We ran HISS on intermetallic Ni₂Li (P3̄m1, no. 164) and found that its DOS within ~0.4 eV of E_F is 0.380 states/eV per atom, its spin polarization near the Fermi level is -31.61 % and its maximum local spin moment is 0.988 μB.
We ran HSE06 hybrid DFT on cubic RuSrO₃ (remark: doubtful: the run may have ended in a false, metastable or unconverged electronic or spin state) and found that its DOS within ~0.4 eV of E_F is 0.175 states/eV per atom, its spin polarization near the Fermi level is -92.97 % and its maximum zone-centre phonon frequency ω_max of the modelled cell is 574.2 cm^-1.
We ran DFT-LDA on intermetallic Pt₃In (R3̄m, no. 166) and found that its DOS within ~0.4 eV of E_F is 0.663 states/eV per atom.
When V4FeW3 (Im-3m) is calculated with DFT (PBEsol), the DOS within ~0.4 eV of E_F is 0.653 states/eV per atom, the G_H is 112.6 GPa, the polycrystalline Young's modulus (Hill) is 295.2 GPa, the maximum zone-centre phonon frequency ω_max of the modelled cell is 326.4 cm^-1, the VRH Poisson's ratio is 0.311 and the longitudinal wave speed c_L in a polycrystal is 5.746 km s⁻¹.
We ran r2SCAN+rVV10 on 1T-PdS₂ and found that its DOS within ~0.4 eV of E_F is 0.302 states/eV per atom.
When intermetallic BaLaAu₂Sn₂ (C2/m, no. 12) is calculated with DFT (PBEsol), the DOS within ~0.4 eV of E_F is 0.432 states/eV per atom.
We ran HSE06 hybrid DFT on intermetallic IrIn (Pm3̄m, no. 221) and found that its DOS within ~0.4 eV of E_F is 0.437 states/eV per atom and its maximum zone-centre phonon frequency ω_max of the modelled cell is 199.3 cm^-1.
When the yttrium germanide YGe (P2₁/m, no. 11) is calculated with vdW-DF2, the DOS within ~0.4 eV of E_F is 0.594 states/eV per atom.
We ran DFT (PBEsol) on CoPt5Ni2 (I4/mmm) and found that its DOS within ~0.4 eV of E_F is 1.346 states/eV per atom, its spin polarization near the Fermi level is -46.50 %, its G_H is 109.4 GPa, its polycrystalline Young's modulus (Hill) is 288.1 GPa, its maximum zone-centre phonon frequency ω_max of the modelled cell is 243.5 cm^-1 and its maximum local spin moment is 2.060 μB.
When TaCo2Ru (P4/mmm) is calculated with HSE06 hybrid DFT, the DOS within ~0.4 eV of E_F is 0.538 states/eV per atom, the maximum zone-centre phonon frequency ω_max of the modelled cell is 292.9 cm^-1 and the formation energy referenced to the Pm3̄m phases of TaCo₃ and TaRu₃ is 17.32 meV per atom.
When Y2ScPt6Pd3 (C2/m) (+1.5% biaxial strain in the (010) plane) is calculated with DFT-LDA, the DOS within ~0.4 eV of E_F is 0.707 states/eV per atom.
We ran r2SCAN+SOC on the titanium tantalum niobium carbide TiTaNbC₃ (Imm2, no. 44) and found that its DOS within ~0.4 eV of E_F is 0.303 states/eV per atom.
We ran HSE06 hybrid DFT on V₃Ti₃C₂N₄ (P3m1, no. 156) and found that its DOS within ~0.4 eV of E_F is 0.324 states/eV per atom.
When intermetallic Mg₂Hg₂RhNi (C2, no. 5) is calculated with HSE06 hybrid DFT, the DOS within ~0.4 eV of E_F is 0.302 states/eV per atom, the maximum zone-centre phonon frequency ω_max of the modelled cell is 307.0 cm^-1 and the formation energy referenced to the I422 phases of Mg₄RhNi and Hg₄RhNi is -68.12 meV per atom.
We ran AM05 on intermetallic Ir₂Cu₃ (C2/m, no. 12) and found that its DOS within ~0.4 eV of E_F is 0.655 states/eV per atom.
When the indium antimonide InSb (Cmcm, no. 63) ((010) plane strained biaxially by +3.6%) is calculated with r2SCAN-L, the DOS within ~0.4 eV of E_F is 0.443 states/eV per atom, the elastic strain energy is 12.78 meV per atom and the mean in-plane stress (negative in compression) is 2.045 GPa.
When intermetallic Ir₂Pd₃ (C2/m, no. 12) is calculated with HSE06 hybrid DFT, the DOS within ~0.4 eV of E_F is 0.876 states/eV per atom.
We ran r2SCAN+SOC on TiTa3Zr2N6 (R32) and found that its DOS within ~0.4 eV of E_F is 0.384 states/eV per atom.
When the silver oxide Ag₃O₂ (R3̄m, no. 166) is calculated with DFT-LDA, the DOS within ~0.4 eV of E_F is 0.519 states/eV per atom.
When ordered AuTe₀.₅Se₀.₅ (Cmc2₁, no. 36) is calculated with HSE06 hybrid DFT (remark: doubtful: it relaxed to a cell whose proportions differ from the given one's by over 8%), the DOS within ~0.4 eV of E_F is 0.215 states/eV per atom and the maximum zone-centre phonon frequency ω_max of the modelled cell is 181.8 cm^-1.
When intermetallic Nb₆PdPt (Pm3̄, no. 200) is calculated with DFT (PBEsol), the DOS within ~0.4 eV of E_F is 1.079 states/eV per atom, the G_H is 85.40 GPa, the polycrystalline Young's modulus (Hill) is 226.2 GPa, the maximum zone-centre phonon frequency ω_max of the modelled cell is 267.1 cm^-1, the formation energy referenced to the Pm3̄n phases of Nb₃Pt and Nb₃Pd is -2.519 meV per atom and the VRH Poisson's ratio is 0.324.
We ran DFT-LDA on Sr4Mn4Sn3Ge (I4mm) (remark: not the ground state) and found that its DOS within ~0.4 eV of E_F is 0.980 states/eV per atom, its spin polarization near the Fermi level is -21.52 % and its maximum local spin moment is 3.188 μB.
When SrPdAl3 (Fmm2) is calculated with HSE06 hybrid DFT, the DOS within ~0.4 eV of E_F is 0.371 states/eV per atom.
We ran MGGAC on intermetallic Ga₂AlBi₃ (Pmm2, no. 25) and found that its DOS within ~0.4 eV of E_F is 0.047 states/eV per atom.
When intermetallic Ta₂Ti₃Ir (R3̄m, no. 166) is calculated with HSE06 hybrid DFT, the DOS within ~0.4 eV of E_F is 0.526 states/eV per atom.
When ordered La₃GeSe₁.₅S₀.₅ (C2, no. 5) is calculated with r2SCAN meta-GGA, the DOS within ~0.4 eV of E_F is 0.353 states/eV per atom, the maximum zone-centre phonon frequency ω_max of the modelled cell is 214.3 cm^-1 and the formation energy referenced to the Immm phases of La₃GeSe₂ and La₃GeS₂ is 2.719 meV per atom.
When intermetallic HfMn₃CuZn (R3m, no. 160) is calculated with vdW-DF2, the DOS within ~0.4 eV of E_F is 1.103 states/eV per atom and the formation energy referenced to the F4̄3m phases of HfCu₄Zn and HfMn₄Zn is 58.90 meV per atom.
When intermetallic Sr₄ZnAu (P4/mmm, no. 123) is calculated with WC, the DOS within ~0.4 eV of E_F is 1.127 states/eV per atom.
When intermetallic AgAu₃Sn (Cm, no. 8) is calculated with r2SCAN-L, the DOS within ~0.4 eV of E_F is 0.306 states/eV per atom.
We ran r2SCAN meta-GGA on Pt4Au (C2/m) and found that its DOS within ~0.4 eV of E_F is 1.204 states/eV per atom and its maximum zone-centre phonon frequency ω_max of the modelled cell is 186.1 cm^-1.
When MoGeO₂ (C2/m, no. 12) is calculated with rVV10 (remark: doubtful), the DOS within ~0.4 eV of E_F is 0.415 states/eV per atom.
We ran DFT (PBEsol) on intermetallic CaMg₂Pt₂ (I4/mmm, no. 139) and found that its DOS within ~0.4 eV of E_F is 0.337 states/eV per atom.